When VO2 in Pmn21 is calculated with HSE06 fit to orders, Monte Carlo, the Curie temperature by the fit to orders in HSE06 is 52 K.